First-principles data

At the r²SCAN level, the (11-20) surface plane of In$_{4}$NP$_{3}$ [P3m1, #156] (6.0 Å thick layer) shows an electron affinity of 4.3 eV.

At the HSE12s level, the (110) surface plane of ordered Hf$_{0.5}$Zr$_{0.5}$O$_{2}$ [I4$_{1}$/amd, #141] (3.6 Å thick layer) shows an electron affinity of 1.8 eV.

At the HSEsol level, the (11-20) surface plane of CsAgSnCl$_{6}$ [P312, #149] (13.6 Å thick layer) shows an electron affinity of 4.5 eV.

According to TM, the (010) surface plane of Sc$_{3}$BiS$_{6}$ [P2$_{1}$/m, #11] (5.6 Å thick layer) has an electron affinity of 4.4 eV.